We ran r2SCAN on NaEuSe$_{2}$ (space group R$\bar{3}$m) (remark: the magnetic order is undecided) and found that its largest atomic moment is 6.42 μB, its magnetisation is 0.65 T, its size of the spin polarisation at Fermi level is 100 % and its lead of parallel spins over the best other order is 2 meV per magnetic atom. When Ba$_{2}$CuO$_{2}$(OH)$_{2}$ (space group P2$_{1}$/m) is calculated with r2SCAN, the largest atomic moment is 0.56 μB, the magnetisation is 0.00 T and the lead of parallel spins over the best other order is -5 meV per magnetic atom. When Y2Rh3Sn5 (space group Ibam) is calculated with r2SCAN, the largest atomic moment is 0.20 μB, the magnetisation is 0.00 T, the size of the spin polarisation at Fermi level is 0.0 % and the lead of parallel spins over the best other order is -2 meV per magnetic atom. We ran r²SCAN+U on NiFeCrO$_{4}$ (space group Imma) and found that its largest atomic moment is 3.73 μB, its magnetisation is 0.00 T and its lead of parallel spins over the best other order is -145 meV per magnetic atom. In experiments on NiFeCrO4 (spinel, Fd-3m), the saturation moment per atom is 0.086 μB. When V$_{4}$TeS$_{8}$Br$_{4}$ (space group Pmmn) is calculated with r²SCAN+rVV10, the largest atomic moment is 1.36 μB, the magnetisation is 0.00 T and the lead of parallel spins over the best other order is -93 meV per magnetic atom. When Cs2FeCuH6 (space group P-3m1) is calculated with r2SCAN, the largest atomic moment is 0.97 μB, the magnetisation is 0.00 T and the lead of parallel spins over the best other order is -12 meV per magnetic atom. When Ac$_{2}$MgVO$_{6}$ (space group R$\bar{3}$) is calculated with r²SCAN+U, the largest atomic moment is 0.80 μB, the magnetisation is 0.09 T and the lead of parallel spins over the best other order is 3 meV per magnetic atom. We ran r²SCAN+rVV10 on CsGaCrF6 (space group P41) and found that its largest atomic moment is 3.08 μB, its magnetisation is 0.33 T and its lead of parallel spins over the best other order is 1.2 meV per magnetic atom. We ran r2SCAN on TcCo$_{2}$RuP$_{2}$ (space group Pmn2$_{1}$) and found that its largest atomic moment is 0.99 μB, its magnetisation is 0.51 T, its size of the spin polarisation at Fermi level is 72 % and its lead of parallel spins over the best other order is 23 meV per magnetic atom. We ran r2SCAN on BaLaFe$_{2}$ON$_{3}$ (space group C2/m) and found that its largest atomic moment is 3.06 μB, its magnetisation is 0.00 T and its lead of parallel spins over the best other order is -337 meV per magnetic atom. We ran PBE on RbLiEu$_{2}$F$_{6}$ (space group P4/nmm) and found that its largest atomic moment is 6.75 μB, its magnetisation is 0.99 T, its size of the spin polarisation at Fermi level is 97 % and its lead of parallel spins over the best other order is 0.0 meV per magnetic atom. When Ba2HoWO6 (space group I4/mmm) is calculated with r²SCAN+U (remark: 4f moments left out), the largest atomic moment is 0.41 μB, the magnetisation is 0.00 T and the lead of parallel spins over the best other order is -28 meV per magnetic atom.